DFT results

Crystal  Symmetry  Method  Remark  Result
Mg2ZrZn4  Immm  r2SCAN  -  plasma frequency 4.57 eV; rms Fermi velocity 5.66 ×10⁵ m/s; resistivity times mean free path 14.6 ×10⁻¹⁶ Ω m²; lowest plasma frequency 3.53 eV; highest plasma frequency 5.69 eV; resistivity times mean free path along best axis 9.95 ×10⁻¹⁶ Ω m²
Rb2PbBr3Cl  Immm  r2SCAN+rVV10  -  electron density of states mass 1.2 m_e; effective density of conduction states at 300 K 3.2e+19 per cm³; distance to the next conduction band 0.19 eV; hole mass 0.34 m_e; hole density of states mass 1.0 m_e; effective density of valence states at 300 K 2.6e+19 per cm³
Ac2HfO2N2  I4/mmm  r2SCAN  -  energy above hull 21 meV/atom; cohesive energy 6.68 eV/atom; density 9.93 g/cm³; formation energy with spin-orbit coupling -2.582 eV/atom
Pd3Ga7  Im-3m  r2SCAN  -  mean Bader charge (Pd) -0.89 e; mean Bader charge (Ga) 0.38 e
Hg2P3Br  Pbcn  r2SCAN  -  volume 24.0 Å³/atom
alpha-VO(SO4)  P4/n  r2SCAN+U+rVV10  -  bulk modulus 62 GPa
Pd2AuZn3  P4/mmm  r2SCAN  -  shear modulus 34.2 GPa; Young's modulus 95.5 GPa; Poisson ratio 0.39; density 11.6 g/cm³; hydrostatic bulk modulus 150 GPa; universal anisotropy index 4.5
GdInTe2  R-3m  r2SCAN+rVV10  -  nearest neighbours (Gd–Te) 3.11 Å; nearest neighbours (In–Te) 3.38 Å
C8H10O3  P-1  r2SCAN+rVV10  -  electrons per atom (filled shells, C 2p) 2.7; band centre from the valence band top (filled shells, C 2p) -5.41 eV; electrons per atom (filled shells, H 1s) 0.7; band centre from the valence band top (filled shells, H 1s) -6.03 eV; electrons per atom (filled shells, O 2p) 4.5; band centre from the valence band top (filled shells, O 2p) -5.39 eV
MgTi5S10  P-1  r2SCAN  -  elastic constant (C44) 36.5 GPa; elastic constant (C55) 48.2 GPa; elastic constant (C66) 29.4 GPa; elastic constant (C14) 6.5 GPa; elastic constant (C15) -1.5 GPa; elastic constant (C16) 1.9 GPa
LuCoSn  Pnma  r2SCAN  metallic, and in good metals electrons carry most of the heat  bulk over shear modulus 1.56; longitudinal sound speed 3.91 km/s; transverse sound speed 2.30 km/s; mean sound speed 2.55 km/s; Debye temperature 280 K; minimum lattice thermal conductivity 0.65 W/(m K)
ScZrFe2Ge2C  Cm  r2SCAN  metallic, and in good metals electrons carry most of the heat  bulk over shear modulus 1.74; longitudinal sound speed 6.11 km/s; transverse sound speed 3.48 km/s; mean sound speed 3.87 km/s; Debye temperature 470 K; minimum lattice thermal conductivity 1.2 W/(m K)